First-principles data

formula	system	method	remark	result
GaMe3 adsorbed on bare C54-TiSi2(001)	coverage 0.64 per nm², intact	optB88-vdW	the thin slab distorts; the surface is metastable, as it has a lower form; at best metastable, as a reacted form is lower in r2SCAN+rVV10	shortest bond length between an Ga atom of the adsorbate and an Si atom of the surface 2.50 Å
gaseous SnH3Cl	name: chlorotrihydridotin	ωB97M-V//ωB97X-D3(BJ)	-	Sn 5p component of the MO hosting the attached electron after geometry relaxation of the anion 46 %; Cl 3p component of the MO hosting the attached electron after geometry relaxation of the anion 18 %; Sn 5s component of the MO hosting the attached electron after geometry relaxation of the anion 18 %; H 1s component of the MO hosting the attached electron after geometry relaxation of the anion 14 %; root-mean-square (RMS) radius of the orbital occupied by the extra electron in the geometry-optimized anion 2.2 Å
initially clean Au(100) after adsorption of 3.0 Br atoms per nm²	1.34 nm² cell	r²SCAN+rVV10	from a provisional projection	average ICOHP of the Br-Au bonds for added Br coordinated to 2 Au -1.54 eV; ICOBI-derived mean bond order of Br–Au bonds formed by added Br having 2 Au in the first coordination shell 0.27
surface-bound CH₃N(CH₂)CH₃ on aluminum-terminated Al₃Ti(110)	-	RPBE//rev-vdW-DF2	the same calculation in rev-vdW-DF2 missed its lab check	E_form (ref. CH₄(g), NH₃(g), H₂(g)) 3.37 eV